Compound  Space group  System  Method  Result
hexagonal AlBe  P$\bar{6}$m2  8 GPa  DFT-PBEsol  density of states N(E) averaged over approximately E$_{F}$ ± 0.2 eV 0.384 states/eV per atom; average v$_{F}$ 11.47 10⁵ m/s
rhombohedral ordered Hg$_{0.5}$Zn$_{0.5}$S$_{0.5}$Te$_{0.5}$  R3m  8 GPa  DFT-PBE  ΔV/V$_{0}$ -11.82 %